Computed values

compound & space group & case & lab value & functional & result \\
\hline
Ni4Bi3Sb & P-6m2 & -3% uniaxial strain along [1-100] & - & GGA-PBEsol & lattice constant a 3.969 Å; c 10.48 Å; crystallographic density D_x 11.21 g/cc; mean nearest-neighbour distance 2.602 Å; shortest bond length from Sb to its first coordination sphere 2.606 Å; longest Sb–neighbour distance in the first coordination sphere 2.635 Å \\
Ho₆Mn₈Fe₁₅ & Fm-3m & - & - & GGA-PBE & lattice constant a 11.91 Å \\
ScVSi₂ & Pmn2₁ & biaxially strained by -2% in the (001) plane & - & GGA-PBE & lattice constant a 3.548 Å; cell length b 6.619 Å; c 5.117 Å; crystallographic density D_x 4.203 g/cc; mean nearest-neighbour distance 2.464 Å; shortest bond length from Si to its first coordination sphere 2.380 Å \\
Li₄RuMnO₆ & C2 & - & - & PBE+U & lattice constant a 5.072 Å; cell length b 8.953 Å; c 5.090 Å; conventional-cell β 108.2 degrees \\
Sc₂CoAl₃ & P6₃/mmc & - & - & GGA-PBE & lattice constant a 5.291 Å; c 8.270 Å \\
AlNi & R-3m & biaxially strained by +1.5% in the (0001) plane & unstrained AlNi (Pm-3m): density 5.86 g/cm³ & GGA-PBEsol & lattice constant a 2.742 Å; c 11.49 Å; crystallographic density D_x 5.706 g/cc; mean nearest-neighbour distance 2.485 Å; shortest bond length from Al to its first coordination sphere 2.485 Å; longest Al–neighbour distance in the first coordination sphere 2.742 Å \\
GeSi2 & P3m1 & - & - & GGA-PBEsol & lattice constant a 3.893 Å; c 19.06 Å; crystallographic density D_x 3.419 g/cc; mean nearest-neighbour distance 2.368 Å \\
InTaCl8 & P2 & +1.5% biaxial strain in the (010) plane & - & PBE+D3(BJ) & lattice constant a 5.995 Å; cell length b 7.720 Å; c 6.182 Å; crystallographic density D_x 3.402 g/cc; mean nearest-neighbour distance 2.346 Å; shortest bond length from Ta to its first coordination sphere 2.264 Å \\
Mg₂PI & R3m & - & - & PBE+D3(BJ) & lattice constant a 4.285 Å; c 21.92 Å; crystallographic density D_x 2.952 g/cc; mean nearest-neighbour distance 2.534 Å \\
tetragonal InTe & - & at 4 GPa & InTe (TlSe type, tetragonal, I4/mcm) at ambient pressure: a = 8.437, c = 7.139 Å; InTe (tetragonal, I4/mcm) at ambient pressure: density 6.29 g/cm³ & GGA-PBE & lattice constant a 8.131 Å; c 7.037 Å; crystallographic density D_x 6.922 g/cc; mean nearest-neighbour distance 2.986 Å; shortest bond length from Te to its first coordination sphere 2.837 Å; longest Te–neighbour distance in the first coordination sphere 2.837 Å \\
YNbPtZn & Pm & +1% biaxial strain in the (001) plane & - & GGA-PBE & lattice constant a 3.447 Å; cell length b 4.502 Å; c 5.169 Å; crystallographic density D_x 9.322 g/cc; mean nearest-neighbour distance 2.698 Å; shortest bond length from Nb to its first coordination sphere 2.639 Å \\
chalcopyrite MgSiP2 & I-42d & +1.5% biaxial strain in the (001) plane & unstrained MgSiP2 (chalcopyrite, I-42d): a = 5.72, c = 10.12 Å (298 K), density 2.29 g/cm³ (from lattice constants) & GGA-PBE & lattice constant a 5.833 Å; c 10.01 Å; crystallographic density D_x 2.229 g/cc; mean nearest-neighbour distance 2.345 Å; shortest bond length from Si to its first coordination sphere 2.268 Å; longest Si–neighbour distance in the first coordination sphere 2.268 Å \\